First-principles data

We ran PBEsol on HSE06 geometries on Hg on Ga's site in zinc-blende GaP (F-43m) (charge 0, spin 1/2, about Cs symmetry, nucleus: P with 4 Ga at 2.35 to 2.37 Å, 3.76 Å from the atom with the most spin) (remark: probably depends on the cell's size; sensitive to the k-mesh; the isotropic part lacks core polarization; in a test radical the isotropic part was over 25% off the all-electron value) and found that its isotropic ³¹P hyperfine coupling constant is 8.52 MHz and its ³¹P anisotropic hyperfine coupling constant b (A∥ = a + 2b) is 9.40 MHz.